Simulation summary

hybrid DFT (HSE06) predicts that NaPbN (space group P-1, No. 2) has a computed energy gap of 0.00 eV.

DFT (r2SCAN) predicts that Dy5Au2Bi (space group I4/mcm, No. 140) (remark: 4f levels left out) has a computed energy gap of 0.00 eV.

hybrid DFT (HSE06) predicts that C15H9BrMnN3O3 (space group P-1, No. 2) has a computed energy gap of 2.97 eV.

DFT (r2SCAN) gives RhPt3Sn4 (space group P2/m, No. 10) a computed energy gap of 0.00 eV.